DFT results

Crystal, Symmetry, Case, Theory, Remark, Directionally averaged hole effective mass (harmonic mean) [m_0]
La₄S₃Te₃, "R3m, #160", -, r²SCAN+rVV10, -, 2.355
Sn4S2TeSe, Pm, -, r²SCAN+rVV10, -, 0.379
CaMgZnN₂ (calcium magnesium zinc nitride), "P2/c, #13", at the lattice parameters of SrMgZnN₂, DFT (PBE), -, 0.325
VSeTe, -, "nanosheet, uniaxial strain εxx = +1%, x ∥ shortest lattice vector", DFT (PBE), doubtful: the gap is so narrow that the bands may be inverted, 0.891